Relaxed structures from a DFT study of these cases:
- C on Ga's site with added H near the interface of Si3N4 on the polar faces of GaN
- C on Ga's site near the interface of Si3N4 on the polar faces of GaN

They can include metastable forms and reference structures, such as a clean host or a free molecule. Learned potentials proposed many of the starting structures, and made any amorphous part.

A periodic cell (CGa74H22N146Si50, charge +1, net moment 1 μB), relaxed in r2SCAN:
293
Lattice="11.4786 0 0 -0.4415 11.4701 0 -0.2932 -0.2245 23.9293" pbc="T T T"
H 7.24 10.302 0.023
N 10.162 1.224 0.444
N 0.034 6.62 0.546
N 9.185 4.395 0.685
N 1.688 0.422 0.844
N 6.993 1.957 0.794
N 3.841 2.705 0.842
N 0.765 3.557 0.837
N 6.133 4.972 0.766
N 2.169 8.848 0.828
N 10.54 9.626 0.784
N 4.304 11.085 0.784
N 3.06 5.764 0.858
N 8.305 7.344 0.926
N 5.263 8.069 0.886
N 7.418 10.397 1.012
Ga 8.738 2.49 1.245
Ga 10.135 7.829 1.343
Ga 9.234 10.964 1.311
Ga 6.528 0.268 1.445
Ga 0.405 1.67 1.353
Ga 5.693 3.162 1.407
Ga 10.952 4.862 1.414
Ga 4.753 6.252 1.409
Ga 1.789 7.018 1.354
Ga 0.843 10.172 1.381
Ga 3.376 0.894 1.453
Ga 2.585 4.076 1.464
Ga 7.846 5.548 1.455
Ga 6.996 8.605 1.546
Ga 3.919 9.33 1.485
N 0.357 1.729 3.332
N 8.795 2.49 3.265
N 10.968 4.813 3.333
N 1.699 7.075 3.341
N 10.105 7.832 3.311
N 9.22 10.924 3.3
N 6.53 0.187 3.4
N 3.475 0.936 3.405
N 5.653 3.245 3.368
N 2.572 3.989 3.407
N 7.873 5.531 3.374
N 4.815 6.305 3.38
N 3.912 9.354 3.406
N 0.815 10.11 3.364
N 6.998 8.6 3.453
Ga 1.683 0.443 3.973
Ga 10.093 1.23 3.978
Ga 7.012 1.984 3.957
Ga 3.901 2.721 4.027
Ga 0.806 3.495 3.993
Ga 9.212 4.252 3.973
Ga 6.098 5.014 4.011
Ga 3.027 5.792 3.978
Ga -0.043 6.579 3.992
Ga 8.341 7.317 3.993
Ga 5.226 8.069 4.05
Ga 2.129 8.844 4.004
Ga 10.53 9.631 3.963
Ga 7.448 10.414 3.987
Ga 4.343 11.145 4.054
N 10.096 1.216 5.949
N 7.008 1.971 5.933
N 9.217 4.255 5.925
N 3.023 5.788 5.944
N -0.051 6.548 5.937
N 8.324 7.317 5.937
N 7.443 10.399 5.945
N 1.691 0.449 5.954
N 3.9 2.726 5.981
N 0.813 3.487 5.95
N 6.106 5.011 5.954
N 5.225 8.08 5.988
N 2.141 8.854 5.957
N 10.527 9.624 5.953
N 4.341 11.144 6.003
Ga 7.875 5.519 6.543
Ga 10.095 7.805 6.52
Ga 6.555 0.197 6.599
Ga 3.448 0.953 6.624
Ga 0.383 1.718 6.626
Ga 8.762 2.48 6.585
Ga 5.67 3.225 6.59
Ga 2.576 4.009 6.601
Ga 10.984 4.762 6.585
Ga 4.783 6.282 6.596
Ga 1.717 7.067 6.589
Ga 6.998 8.611 6.561
Ga 3.899 9.354 6.614
Ga 0.843 10.14 6.561
Ga 9.192 10.917 6.551
N 8.765 2.47 8.543
N 5.664 3.213 8.545
N 10.994 4.762 8.528
N 7.872 5.525 8.48
N 4.793 6.275 8.545
N 1.724 7.083 8.524
N 10.089 7.812 8.486
N 6.998 8.62 8.511
N 6.554 0.177 8.568
N 3.438 0.944 8.586
N 0.392 1.703 8.607
N 2.576 4.006 8.561
N 3.89 9.344 8.559
N 0.827 10.128 8.582
N 9.205 10.898 8.556
Ga 10.528 9.594 8.834
Ga 9.215 4.281 9.121
Ga 8.308 7.312 9.059
Ga 5.236 8.067 9.138
Ga 10.096 1.216 9.209
Ga 6.996 1.965 9.193
Ga 3.892 2.736 9.216
Ga 6.122 4.994 9.152
Ga 3.014 5.79 9.204
Ga -0.032 6.562 9.183
Ga 2.139 8.833 9.24
Ga 7.44 10.382 9.204
Ga 4.321 11.128 9.181
Ga 1.703 0.427 9.303
Ga 0.833 3.502 9.254
N -0.024 6.604 11.041
N 8.283 7.319 10.975
N 10.075 1.238 11.149
N 9.214 4.333 11.05
N 6.146 4.968 11.11
N 3.033 5.806 11.147
N 5.286 8.043 11.077
N 4.29 11.086 11.121
N 7.005 1.956 11.166
N 3.897 2.749 11.172
H 9.263 7.457 11.242
N 2.158 8.844 11.201
N 7.465 10.404 11.18
N 1.719 0.398 11.288
N 0.833 3.502 11.253
Ga 10.984 4.91 11.629
Ga 6.477 0.159 11.73
Ga 8.784 2.578 11.703
Ga 7.872 5.575 11.703
Ga 4.811 6.247 11.708
Ga 7.034 8.6 11.712
Ga 3.962 9.265 11.746
Ga 5.665 3.207 11.776
Ga 1.641 7.047 11.782
Ga 3.502 0.967 11.862
Ga 0.367 1.708 11.877
Ga 2.604 4.061 11.92
Ga 9.053 11.118 12.025
N 10.569 9.842 12.224
Ga 1.073 10.125 12.167
C 9.956 8.951 12.91
H 0.202 1.495 13.409
H 3.776 1.124 13.452
N 6.107 0.019 13.566
N 8.954 2.976 13.559
N 10.816 5.245 13.591
N 8.142 5.804 13.616
N 5.039 6.097 13.606
N 10.026 7.889 13.649
N 6.982 8.281 13.594
N 1.46 7.156 13.741
N 2.953 4.283 13.799
N 4.096 8.682 13.752
N 5.572 3.142 13.861
N 9.002 0.058 13.992
H 0.006 4.57 14.014
N 1.669 9.835 14.041
H 6.544 3.381 14.088
Si 9.189 4.59 14.088
H 4.312 9.622 14.122
Si 8.34 7.409 14.175
Si 5.497 7.604 14.207
Si -0.106 6.813 14.274
H 0.445 2.665 14.444
Si 4.558 4.65 14.359
Si 2.449 8.341 14.516
H 9.314 11.035 14.524
Si 5.563 1.347 14.585
Si 6.942 11.224 14.663
Si 8.811 1.768 14.754
N 0.551 3.411 15.137
N 7.226 1.419 15.309
Si 2.181 3.903 15.266
Si 0.93 10.606 15.301
N 1.519 0.815 15.524
N 10.691 10.629 15.685
N 3.376 2.736 15.848
N 9.219 4.337 15.751
N 8.484 7.875 15.85
N 4.648 0.451 15.919
N 10.097 1.844 15.928
N 5.712 7.65 15.916
N 6.591 10.185 15.939
N -0.376 6.802 16.002
N 4.713 4.832 16.09
Si 10.629 3.462 16.181
N 2.829 8.03 16.195
Si -0.107 0.8 16.293
Si 3.022 1.18 16.298
H 9.052 5.112 16.38
N 1.957 5.257 16.393
Si 7.045 8.603 16.454
Si 9.818 7.589 16.907
Si 4.399 7.92 16.927
N 1.306 10.029 16.932
Si 5.269 10.867 16.941
Si 4.542 3.342 16.991
H 6.423 2.062 17.074
Si 3.452 5.394 17.207
Si 0.511 5.749 17.163
Si -0.352 10.195 17.32
N 11.086 4.211 17.618
Si 2.529 9.159 17.631
N 4.264 9.57 17.552
N 5.694 2.357 17.73
H 6.822 6.039 17.832
N 2.591 1.355 17.939
N 10.307 8.913 17.948
N -0.145 0.313 18.01
N 9.407 6.429 18.081
N 4.08 6.687 18.114
N 6.86 0.12 18.184
N 3.493 4.001 18.199
N 7.1 8.765 18.16
H 2.054 0.61 18.357
N 0.613 6.748 18.589
H 8.74 2.138 18.68
Si 7.934 5.984 18.795
Si 2.675 2.731 18.947
Si 7.378 10.36 18.894
N 9.652 2.201 19.126
Si 10.07 3.88 19.062
Si 5.915 1.272 19.163
N 8.363 4.42 19.337
Si 10.366 0.68 19.431
Si 10.575 6.506 19.375
N 2.12 8.838 19.354
N 8.985 10.666 19.512
Si 6.51 8.118 19.729
Si 10.113 9.29 19.658
Si 4.287 6.265 19.839
N 4.981 -0.074 19.957
N 1.301 3.02 19.972
Si 1.613 7.259 19.956
N 3.822 2.293 20.123
N 10.938 4.974 20.078
N 5.435 4.892 20.173
N 7.506 6.851 20.247
N 2.571 5.85 20.279
N 9.903 7.761 20.32
N 4.903 7.914 20.282
N 6.645 9.747 20.325
N 6.41 2.467 20.377
Si 7.122 4.033 20.441
N 2.148 0.31 20.512
Si 1.133 4.645 20.622
N -0.022 9.88 20.605
Si 1.725 10.056 20.597
Si 3.781 0.733 20.801
Si 4.904 3.359 20.765
Si 4.786 9.728 20.813
N 10.995 0.926 21.141
Si 1.135 1.588 21.061
H -0.381 10.697 21.118
Si 8.7 7.361 21.476
H 0.169 8.224 21.528
N 0.708 7.359 21.568
N 3.143 9.867 21.688
Si 7.266 10.087 21.925
N 8.367 0.278 22.148
N 7.368 4.297 22.178
N 0.778 4.821 22.328
N 8.211 8.737 22.324
N 4.52 3.63 22.419
N 9.551 6.017 22.365
N 5.536 10.14 22.412
H 7.565 0.819 22.493
N 4.083 0.932 22.477
Si 9.806 1.25 22.503
N 1.68 2.291 22.542
N 10.125 3.025 22.521
H 5.499 6.115 22.569
Si -0.16 6.228 22.654
Si 8.973 4.386 22.839
Si 5.79 4.716 22.947
Si 0.385 3.342 23.045
Si 4.056 10.821 22.965
Si 3.432 2.398 23.051
H 1.934 8.626 23.735
H 10.175 9.386 23.691
H 7.96 7.27 23.844
H 5.005 7.897 23.795

A periodic cell (CGa74H22N146Si50, charge +1, net moment 1 μB), relaxed in r2SCAN:
293
Lattice="11.4786 0 0 -0.4415 11.4701 0 -0.2932 -0.2245 23.9293" pbc="T T T"
H 7.24 10.301 0.021
N 10.162 1.222 0.443
N 0.033 6.619 0.547
N 9.185 4.394 0.685
N 1.688 0.42 0.844
N 6.993 1.957 0.793
N 3.841 2.704 0.842
N 0.764 3.555 0.838
N 6.132 4.971 0.766
N 2.168 8.847 0.828
N 10.539 9.625 0.783
N 4.304 11.083 0.782
N 3.06 5.763 0.86
N 8.305 7.344 0.925
N 5.262 8.068 0.885
N 7.417 10.397 1.01
Ga 8.737 2.489 1.244
Ga 10.135 7.828 1.343
Ga 9.232 10.962 1.31
Ga 6.528 0.267 1.444
Ga 0.404 1.669 1.352
Ga 5.693 3.162 1.407
Ga 10.951 4.861 1.416
Ga 4.753 6.251 1.41
Ga 1.788 7.017 1.356
Ga 0.842 10.171 1.381
Ga 3.375 0.892 1.452
Ga 2.585 4.074 1.464
Ga 7.846 5.547 1.455
Ga 6.996 8.604 1.544
Ga 3.919 9.329 1.484
N 0.355 1.727 3.332
N 8.794 2.489 3.264
N 10.967 4.812 3.335
N 1.698 7.073 3.343
N 10.105 7.83 3.312
N 9.219 10.923 3.298
N 6.529 0.186 3.398
N 3.474 0.935 3.404
N 5.654 3.245 3.368
N 2.572 3.987 3.407
N 7.873 5.53 3.373
N 4.816 6.303 3.381
N 6.997 8.599 3.45
N 3.912 9.352 3.405
N 0.814 10.108 3.364
Ga 1.683 0.441 3.972
Ga 10.09 1.228 3.977
Ga 7.011 1.983 3.957
Ga 3.903 2.72 4.026
Ga 0.806 3.492 3.991
Ga 9.209 4.25 3.974
Ga 6.1 5.014 4.014
Ga 3.029 5.79 3.977
Ga -0.044 6.578 3.994
Ga 8.339 7.316 3.993
Ga 2.128 8.843 4.003
Ga 10.528 9.63 3.963
Ga 7.447 10.412 3.988
Ga 5.227 8.068 4.051
Ga 4.343 11.143 4.052
N 10.093 1.214 5.948
N 7.007 1.97 5.932
N 9.214 4.253 5.926
N 3.026 5.786 5.945
N -0.052 6.546 5.944
N 8.324 7.318 5.933
N 7.44 10.397 5.944
N 1.69 0.446 5.954
N 3.903 2.725 5.98
N 0.815 3.482 5.95
N 6.111 5.013 5.956
N 5.225 8.078 5.988
N 2.14 8.852 5.958
N 10.524 9.623 5.953
N 4.339 11.142 6.001
Ga 10.087 7.807 6.522
Ga 6.553 0.195 6.599
Ga 3.449 0.952 6.62
Ga 0.378 1.712 6.622
Ga 8.758 2.477 6.587
Ga 5.673 3.228 6.592
Ga 2.579 4.006 6.596
Ga 10.98 4.752 6.573
Ga 7.878 5.527 6.557
Ga 4.788 6.281 6.598
Ga 1.722 7.065 6.581
Ga 7.001 8.607 6.572
Ga 3.901 9.354 6.613
Ga 0.839 10.138 6.56
Ga 9.187 10.915 6.553
N 8.763 2.466 8.544
N 5.667 3.219 8.545
N 10.996 4.749 8.527
N 7.881 5.533 8.486
N 4.794 6.272 8.547
N 1.726 7.076 8.529
N 10.097 7.81 8.489
N 6.999 8.62 8.509
N 6.547 0.178 8.565
N 3.436 0.947 8.581
N 0.383 1.698 8.604
N 2.577 4.004 8.56
N 3.884 9.343 8.557
N 0.822 10.127 8.582
N 9.198 10.894 8.557
Ga 10.52 9.594 8.843
Ga 9.203 4.279 9.121
Ga -0.037 6.549 9.086
Ga 5.24 8.067 9.141
Ga 10.086 1.207 9.217
Ga 6.99 1.964 9.193
Ga 3.899 2.737 9.214
Ga 0.84 3.487 9.238
Ga 6.136 5 9.165
Ga 3.024 5.785 9.2
Ga 8.312 7.322 9.163
Ga 2.137 8.837 9.236
Ga 7.428 10.376 9.207
Ga 4.316 11.128 9.178
Ga 1.702 0.428 9.291
N 0.005 6.543 11.009
N 8.323 7.358 11.018
N 9.205 4.325 11.051
N 6.149 4.969 11.119
N 5.237 8.049 11.075
N 4.266 11.092 11.12
N 10.056 1.218 11.16
N 6.99 1.952 11.165
N 3.896 2.758 11.169
N 0.838 3.499 11.244
N 3.005 5.807 11.151
N 2.125 8.852 11.203
N 7.422 10.401 11.175
N 1.717 0.423 11.272
H 10.693 7.134 11.283
Ga 10.963 4.811 11.647
Ga 6.456 0.154 11.731
Ga 8.761 2.57 11.705
Ga 7.9 5.665 11.681
Ga 4.816 6.25 11.701
Ga 7.042 8.552 11.663
Ga 3.947 9.275 11.747
Ga 5.67 3.219 11.776
Ga 1.691 7.066 11.828
Ga 3.498 0.982 11.865
Ga 0.348 1.695 11.871
Ga 2.612 4.053 11.927
Ga 9.008 11.083 12.026
N 10.535 9.849 12.186
Ga 1.064 10.169 12.152
C 10.638 8.784 12.886
H 0.209 1.508 13.408
H 3.729 1.125 13.45
N 6.092 0.035 13.569
N 8.935 2.98 13.561
N 10.82 5.219 13.581
N 8.158 5.84 13.623
N 5.037 6.11 13.604
N 10.076 7.89 13.64
N 6.978 8.324 13.584
N 2.956 4.289 13.803
N 1.458 7.136 13.762
N 4.089 8.687 13.753
N 5.57 3.146 13.866
N 8.991 0.047 13.995
H -0.001 4.535 14.012
N 1.671 9.841 14.034
H 6.545 3.384 14.085
Si 9.167 4.599 14.089
Si 8.355 7.462 14.129
H 4.299 9.63 14.12
Si 5.508 7.62 14.198
Si -0.112 6.775 14.305
Si 4.564 4.661 14.36
H 0.455 2.658 14.455
Si 2.447 8.345 14.52
H 9.304 11.024 14.524
Si 5.571 1.359 14.599
Si 6.93 11.22 14.66
Si 8.808 1.764 14.752
N 0.555 3.412 15.14
N 7.227 1.418 15.316
Si 2.186 3.905 15.27
Si 0.935 10.61 15.299
N 1.521 0.819 15.525
N 10.695 10.629 15.682
N 9.223 4.341 15.751
N 8.504 7.904 15.823
N 4.648 0.457 15.925
N 10.098 1.843 15.921
N 3.379 2.738 15.85
N 5.718 7.654 15.91
N 6.585 10.189 15.941
N -0.375 6.78 16.018
N 4.713 4.836 16.091
Si 10.628 3.461 16.181
N 2.83 8.03 16.196
Si -0.107 0.798 16.291
Si 3.022 1.182 16.301
H 9.055 5.115 16.381
N 1.958 5.255 16.399
Si 7.054 8.607 16.443
Si 9.814 7.59 16.902
Si 4.405 7.921 16.924
N 1.311 10.03 16.93
Si 5.269 10.869 16.944
Si 4.546 3.345 16.992
H 6.427 2.066 17.078
Si 3.455 5.397 17.209
Si 0.513 5.736 17.178
Si -0.348 10.194 17.317
N 11.084 4.203 17.622
Si 2.531 9.158 17.632
N 4.265 9.569 17.553
N 5.698 2.362 17.733
H 6.818 6.037 17.832
N 2.588 1.359 17.94
N 10.314 8.909 17.945
N -0.146 0.312 18.008
N 9.4 6.431 18.077
N 4.083 6.691 18.114
N 6.862 0.121 18.185
N 3.496 4.003 18.202
N 7.107 8.763 18.154
H 2.051 0.615 18.358
N 0.612 6.743 18.595
H 8.736 2.133 18.681
Si 7.93 5.982 18.793
Si 2.676 2.734 18.948
Si 7.381 10.359 18.89
N 9.648 2.197 19.128
Si 10.066 3.875 19.065
Si 5.918 1.273 19.165
N 8.361 4.419 19.336
Si 10.367 0.678 19.43
Si 10.569 6.504 19.374
N 2.118 8.836 19.353
N 8.988 10.663 19.509
Si 6.511 8.118 19.724
Si 10.116 9.288 19.655
Si 4.287 6.267 19.839
N 4.981 -0.073 19.956
N 1.301 3.022 19.973
Si 1.612 7.258 19.959
N 3.821 2.294 20.124
N 10.933 4.972 20.079
N 5.435 4.893 20.174
N 7.506 6.851 20.245
N 2.572 5.851 20.28
N 9.902 7.76 20.318
N 4.905 7.916 20.28
N 6.646 9.746 20.32
N 6.41 2.467 20.379
Si 7.121 4.033 20.442
N 2.148 0.311 20.512
Si 1.13 4.646 20.623
N -0.021 9.88 20.604
Si 1.725 10.056 20.597
Si 3.781 0.734 20.8
Si 4.903 3.359 20.766
Si 4.787 9.728 20.811
N 10.995 0.925 21.14
Si 1.135 1.588 21.061
H -0.381 10.695 21.118
Si 8.699 7.361 21.475
H 0.168 8.225 21.531
N 0.707 7.36 21.571
N 3.144 9.867 21.685
Si 7.266 10.087 21.921
N 8.367 0.278 22.144
N 7.368 4.298 22.178
N 0.776 4.821 22.328
N 8.211 8.738 22.322
N 4.519 3.631 22.42
N 9.55 6.018 22.366
N 5.537 10.14 22.409
H 7.564 0.82 22.488
N 4.083 0.932 22.476
Si 9.806 1.25 22.502
N 1.68 2.291 22.543
N 10.125 3.025 22.52
H 5.498 6.115 22.569
Si -0.161 6.228 22.655
Si 8.973 4.386 22.839
Si 5.789 4.717 22.947
Si 0.384 3.342 23.046
Si 4.056 10.82 22.963
Si 3.432 2.397 23.051
H 1.932 8.623 23.735
H 10.174 9.384 23.691
H 7.96 7.268 23.843
H 5.003 7.894 23.794

A periodic cell (CGa74H22N146Si50), relaxed in r2SCAN:
293
Lattice="11.4786 0 0 -0.4415 11.4701 0 -0.2932 -0.2245 23.9293" pbc="T T T"
H 7.273 10.267 0.027
N 10.166 1.225 0.448
N 0.034 6.622 0.546
N 9.186 4.398 0.688
N 1.69 0.419 0.842
N 7 1.95 0.8
N 3.844 2.704 0.847
N 0.766 3.559 0.84
N 6.139 4.968 0.775
N 2.171 8.843 0.837
N 10.544 9.623 0.793
N 4.305 11.083 0.784
N 3.06 5.761 0.868
N 8.31 7.342 0.935
N 5.27 8.066 0.902
N 7.427 10.387 1.018
Ga 8.744 2.484 1.259
Ga 9.241 10.96 1.329
Ga 0.409 1.666 1.366
Ga 5.698 3.154 1.416
Ga 10.953 4.862 1.427
Ga 4.755 6.246 1.422
Ga 1.788 7.014 1.372
Ga 10.14 7.827 1.36
Ga 0.846 10.171 1.398
Ga 6.537 0.256 1.451
Ga 3.373 0.89 1.464
Ga 2.587 4.072 1.477
Ga 7.851 5.546 1.474
Ga 3.921 9.326 1.495
Ga 7.005 8.598 1.572
N 0.36 1.709 3.347
N 8.806 2.47 3.277
N 10.973 4.801 3.347
N 10.113 7.819 3.321
N 9.229 10.908 3.31
N 6.542 0.168 3.407
N 3.474 0.919 3.415
N 5.66 3.227 3.375
N 2.574 3.972 3.416
N 7.883 5.518 3.391
N 4.82 6.287 3.388
N 1.698 7.063 3.358
N 3.914 9.338 3.415
N 0.819 10.097 3.371
N 7.011 8.585 3.475
Ga 1.684 0.419 4.012
Ga 10.099 1.202 4.015
Ga 7.021 1.966 3.972
Ga 3.905 2.704 4.04
Ga 0.808 3.473 4.012
Ga 9.219 4.23 3.992
Ga 6.106 4.997 4.024
Ga 3.029 5.775 3.991
Ga -0.045 6.569 4.026
Ga 8.361 7.303 4.029
Ga 2.125 8.835 4.032
Ga 10.538 9.616 3.994
Ga 7.467 10.401 4.021
Ga 5.233 8.053 4.059
Ga 4.35 11.13 4.061
N 7.02 1.948 5.943
N 9.224 4.216 5.94
N 3.028 5.756 5.95
N 1.687 0.407 5.991
N 10.101 1.164 5.985
N 3.907 2.698 5.991
N 0.815 3.452 5.966
N 6.119 4.986 5.962
N -0.056 6.532 5.968
N 8.354 7.296 5.97
N 5.231 8.053 5.99
N 2.134 8.839 5.981
N 10.538 9.598 5.956
N 7.47 10.378 5.976
N 4.35 11.123 6.003
Ga 6.567 0.171 6.608
Ga 3.448 0.92 6.638
Ga 8.778 2.436 6.618
Ga 5.679 3.199 6.603
Ga 2.577 3.977 6.616
Ga 10.989 4.735 6.603
Ga 7.892 5.492 6.557
Ga 4.79 6.253 6.599
Ga 1.723 7.04 6.599
Ga 10.121 7.825 6.618
Ga 7.009 8.584 6.571
Ga 3.904 9.332 6.612
Ga 0.38 1.68 6.667
Ga 0.809 10.099 6.661
Ga 9.234 10.851 6.656
N 11 4.714 8.538
N 7.888 5.486 8.49
N 4.8 6.233 8.543
N 1.742 7.039 8.523
N 7.004 8.581 8.509
N 3.914 9.317 8.547
N 6.553 0.155 8.565
N 3.441 0.911 8.595
N 0.38 1.652 8.649
N 8.781 2.415 8.577
N 5.671 3.183 8.556
N 2.572 3.96 8.573
N 10.124 7.824 8.567
N 9.244 10.808 8.639
N 0.811 10.073 8.654
Ga 9.226 4.234 9.14
Ga 8.336 7.285 9.052
Ga 5.246 8.028 9.123
Ga 7.004 1.934 9.21
Ga 3.897 2.699 9.225
Ga 6.137 4.965 9.159
Ga 3.02 5.746 9.206
Ga -0.024 6.522 9.185
Ga 2.167 8.793 9.227
Ga 7.441 10.354 9.196
Ga 4.327 11.098 9.183
Ga 1.708 0.376 9.322
Ga 10.087 1.125 9.285
Ga 0.828 3.449 9.28
Ga 10.564 9.543 9.374
N 0.041 6.491 11.03
N 8.271 7.286 10.961
N 9.22 4.274 11.068
N 6.163 4.939 11.117
N 3.056 5.736 11.143
N 5.293 7.984 11.056
N 7.352 10.376 11.144
N 4.272 11.061 11.126
N 10.035 1.074 11.245
N 7.002 1.935 11.18
N 3.902 2.709 11.181
N 2.275 8.752 11.165
N 1.733 0.34 11.313
N 0.823 3.406 11.283
H 9.241 7.43 11.251
N 10.861 9.404 11.518
Ga 10.997 4.839 11.642
Ga 6.444 0.15 11.73
Ga 8.795 2.508 11.741
Ga 7.889 5.553 11.706
Ga 4.82 6.21 11.702
Ga 7.012 8.569 11.67
Ga 4.014 9.227 11.733
Ga 5.668 3.189 11.779
Ga 1.68 6.996 11.762
Ga 3.496 0.934 11.873
Ga 0.338 1.596 11.912
Ga 2.596 4.008 11.918
Ga 1.138 10.001 12.063
Ga 8.928 10.892 12.124
C 9.952 9.139 12.47
H 3.818 1.152 13.475
H 0.2 1.454 13.455
N 10.01 8.149 13.453
N 6.083 0.042 13.572
N 8.916 3.033 13.58
N 10.798 5.318 13.575
N 8.195 5.931 13.597
N 5.055 6.112 13.603
N 6.96 8.358 13.569
N 1.454 7.179 13.705
N 4.094 8.694 13.745
N 2.949 4.3 13.791
N 5.554 3.165 13.856
N 8.959 0.095 14.047
H 0.013 4.702 14.036
N 1.627 9.842 14.001
H 6.528 3.387 14.091
Si 9.18 4.668 14.083
Si -0.172 6.96 14.144
Si 8.394 7.578 14.094
H 4.312 9.637 14.106
Si 5.509 7.627 14.193
H 0.413 2.718 14.404
Si 4.552 4.671 14.351
Si 2.434 8.359 14.486
Si 5.505 1.369 14.566
H 9.27 11.071 14.579
Si 6.903 11.27 14.684
Si 8.769 1.814 14.77
N 0.531 3.45 15.112
Si 2.164 3.931 15.25
N 7.176 1.464 15.318
Si 0.91 10.637 15.263
N 1.508 0.846 15.515
N 9.201 4.397 15.745
N 10.676 10.675 15.673
N 3.353 2.762 15.849
N 8.496 7.981 15.8
N 4.614 0.47 15.924
N 10.074 1.889 15.934
N -0.398 6.9 15.923
N 5.714 7.675 15.907
N 6.553 10.22 15.946
N 4.697 4.855 16.085
Si 10.61 3.51 16.156
N 2.823 8.062 16.173
Si -0.121 0.844 16.276
Si 3.001 1.205 16.299
H 9.068 5.181 16.37
N 1.943 5.295 16.367
Si 7.04 8.643 16.434
Si 9.809 7.658 16.863
Si 4.392 7.946 16.909
N 1.299 10.06 16.902
Si 5.241 10.894 16.942
Si 4.522 3.368 16.985
H 6.39 2.081 17.055
Si 0.489 5.822 17.095
Si 3.431 5.421 17.193
Si -0.354 10.239 17.302
N 11.075 4.27 17.585
Si 2.514 9.184 17.606
N 4.249 9.589 17.552
N 5.672 2.381 17.725
H 6.807 6.073 17.814
N 2.573 1.384 17.942
N 10.303 8.96 17.935
N -0.149 0.352 18
N 9.393 6.484 18.037
N 4.064 6.715 18.099
N 7.102 8.793 18.146
N 6.848 0.149 18.18
N 3.472 4.032 18.194
H 2.029 0.644 18.358
N 0.6 6.796 18.545
H 8.745 2.177 18.665
Si 7.929 6.024 18.765
Si 2.662 2.761 18.946
Si 7.371 10.39 18.882
Si 10.069 3.923 19.032
N 9.654 2.243 19.115
Si 5.911 1.303 19.155
N 8.358 4.461 19.314
Si 10.564 6.548 19.333
N 2.104 8.868 19.336
Si 10.363 0.717 19.42
N 8.977 10.704 19.503
Si 10.106 9.325 19.643
Si 6.504 8.146 19.712
Si 4.273 6.295 19.821
Si 1.595 7.288 19.928
N 4.975 -0.042 19.952
N 1.284 3.047 19.968
N 3.805 2.327 20.13
N 10.931 5.019 20.051
N 5.421 4.923 20.168
N 7.502 6.877 20.228
N 2.552 5.88 20.259
N 9.893 7.79 20.297
N 4.897 7.941 20.266
N 6.639 9.773 20.313
N 6.404 2.503 20.363
Si 7.116 4.073 20.426
N 2.141 0.336 20.511
Si 1.116 4.676 20.609
N -0.031 9.907 20.599
Si 1.717 10.08 20.588
Si 3.774 0.761 20.799
Si 4.898 3.387 20.763
Si 4.779 9.754 20.802
N 10.988 0.952 21.135
Si 1.129 1.614 21.058
H -0.388 10.723 21.114
Si 8.696 7.383 21.46
H 0.153 8.243 21.517
N 0.695 7.379 21.553
N 3.137 9.886 21.676
Si 7.258 10.107 21.917
N 8.362 0.296 22.152
N 7.368 4.319 22.17
N 0.766 4.838 22.317
N 8.206 8.756 22.311
N 4.523 3.643 22.424
N 9.546 6.037 22.359
N 5.53 10.156 22.403
H 7.567 0.829 22.527
N 4.08 0.945 22.476
Si 9.805 1.264 22.507
N 1.68 2.311 22.541
N 10.124 3.04 22.524
H 5.499 6.123 22.584
Si -0.166 6.246 22.649
Si 8.971 4.402 22.84
Si 0.384 3.359 23.048
Si 5.794 4.724 22.956
Si 4.05 10.831 22.963
Si 3.433 2.409 23.055
H 1.931 8.619 23.744
H 10.181 9.385 23.701
H 5.019 7.893 23.812
H 7.963 7.259 23.853
